Calculated properties

Task: estimate the r2SCAN meta-GGA result for Ga₅Mn₂Ti₄ [P2/m].
Answer: electronic DOS at the Fermi energy 0.53 per eV per atom

Q: What does r2SCAN meta-GGA give for NbSi [P2₁2₁2₁]?
A: The mean Nb Bader volume is 14.9 Å3 and the mean Si Bader volume is 16.6 Å3.

As measured, CaFe2As2 (I4/mmm) has an ordered moment of 0.8 μB (for Fe).
Q: What does r2SCAN meta-GGA give for CaFe2As2 [I4/mmm]?
A: The largest on-site spin moment (sphere-integrated) is 2.80 μ_B.

Task: estimate the r2SCAN meta-GGA result for Co₃Mn₄Ru [Pmmm].
Answer: ε′(633 nm) 7.8 and ε2 at 633 nm 16

Q: What does r2SCAN+U give for CrF₆Ga [R-3]?
A: The elastic stiffness constant C15 is -3.7 GPa.

Task: estimate the r2SCAN meta-GGA result for AgAs₂Sc [P4/nmm].
Answer: unscreened plasma energy of the conduction electrons 4.78 eV, minimum unscreened plasma energy over polarizations 1.84 eV, position of the lowest plasmon resonance 16.67 eV, solar absorptance αs (opaque) 43 %, T_vis of a 10 nm film 25 % and bandwidth of hyperbolic dispersion 0.55 eV

Q: What does r2SCAN meta-GGA give for Ni9Ga2S2 [I-4m2]?
A: The resistivity × MFP, worst axis is 30.3 ×10⁻¹⁶ Ω m² and the transport spin polarisation is 23 %.

Q: What does r2SCAN+rVV10 shifted to the HSE06 gap give for C₁₄H₁₈N₂O [P-1]?
A: The lowest photon energy with direct absorption coefficient α_dir ≥ 1 μm⁻¹ is 3.72 eV, the theoretical optical absorption onset relative to Eg is 0.02 eV, the lowest photon energy with direct absorption coefficient α_dir ≥ 10 μm⁻¹ is 3.72 eV, the absorption coefficient at 589 nm from direct transitions is 0.00 per μm and the ideal solar cell efficiency for a 0.5 μm thick absorber with direct absorption only is 0.5 %.